{"formula": "a free-standing (001) film of 6 cation layers cut from polar orthorhombic (Pca21) HfO2", "case": "polar axis c, at -3% biaxial strain, with 1 × (OH⁻ added on the positive face and H⁺ added on the negative face) per 25 Å² cell", "xc": "one-shot HSE06 on r2SCAN+rVV10 orbitals and geometries", "remark": "not checked against measurements; rough, as the bare film leaves this phase", "energy change from the bare film (per pair of charges put on the faces, taking up H2O, negative if favorable) [eV]": -0.451}
{"formula": "a free-standing (001) film of 4 cation layers cut from tetragonal (P42/nmc) ZrO2", "case": "indexed on a 3.6 × 3.6 × 5.2 Å cell, with 2 H2O taken up on each face per 26 Å² cell", "xc": "HSE06 on r2SCAN+rVV10 geometries", "remark": "the same calculation in r2SCAN+rVV10 missed its lab check; the film left that phase as it relaxed, and what it became depends on the search", "energy change from the bare film (per H2O taken up, negative if favorable) [eV]": -1.075}